Computed values

plutonium monosilicide (PuSi) (space group No. 62) by GGA-PBEsol → density of electronic states g(E) within roughly 0.4 eV on either side of the Fermi level 2.723 states/eV per atom, spin polarisation of the electronic states near the Fermi level 81.81 %, VRH shear modulus G 28.23 GPa, Young's modulus (Voigt–Reuss–Hill average) 75.94 GPa, largest atomic spin magnetic moment 4.932 μ_B, Poisson's ratio from the Hill-averaged bulk and shear moduli 0.345
Fe2 Pd7 Pt3 (space group No. 12) by vdW-DF-cx → density of electronic states g(E) within roughly 0.4 eV on either side of the Fermi level 1.035 states/eV per atom, spin polarisation of the electronic states near the Fermi level -22.29 %, largest atomic spin magnetic moment 3.214 μ_B
Co2 Ni2 Ru1 Si10 (space group No. 160), under biaxial strain of -3.6% in the (0001) plane by HISS → density of electronic states g(E) within roughly 0.4 eV on either side of the Fermi level 0.184 states/eV per atom
Ba4Pb3O10 (space group I4/mmm) by vdW-DF-cx → density of electronic states g(E) within roughly 0.4 eV on either side of the Fermi level 0.555 states/eV per atom
Cd5 Hg1 O6 (space group No. 12), under biaxial strain of +1.6% in the (001) plane by optB88-vdW → density of electronic states g(E) within roughly 0.4 eV on either side of the Fermi level 0.308 states/eV per atom, E_strained − E_unstrained 4.202 meV/atom, mean biaxial stress (tension positive) 3.029 GPa
Ca1 Si4 U1 (space group No. 51) by EV93 (remark: not the ground state) → density of electronic states g(E) within roughly 0.4 eV on either side of the Fermi level 1.028 states/eV per atom, spin polarisation of the electronic states near the Fermi level 37.48 %, largest atomic spin magnetic moment 1.729 μ_B
ordered Rh5Si0.5Ge2.5 (space group No. 6) by MS-PBEl → density of electronic states g(E) within roughly 0.4 eV on either side of the Fermi level 0.502 states/eV per atom
La1 Ru4 Sb12 (space group No. 204), -0.75% strain applied along the [001] axis by GGA-PBEsol → density of electronic states g(E) within roughly 0.4 eV on either side of the Fermi level 0.500 states/eV per atom, E_strained − E_unstrained 0.803 meV/atom, uniaxial stress (+ tensile, − compressive) -1.442 GPa